When the Ge_Si–O_Ni pair with O off-center in nickel monosilicide in Pnma (MnP-type, 96-site supercell, pair separation 2.86 Å, lattice-site separation 2.39 Å, no common host neighbors, O coordinated by 3 Si) is calculated with DFT-r2SCAN (remark: not checked against measurements; may include binding to the vacancy beside O), the pair binding energy (positive when binding is favorable) is 0.172 eV. We ran DFT-r2SCAN on the Sn_Hf-Y_Hf complex in monoclinic hafnium dioxide (lowest-energy configuration for each charge state) (remark: the supercell may bias an open shell's anisotropy; not checked against measurements) and found that its slope of the defect formation energy versus biaxial strain in the (001) plane (tensile positive) for charge state 0 is -101 meV/% and its slope of defect formation energy vs. axial tensile strain, uniaxial stress in the [100] direction, q = 0 is -31 meV/%.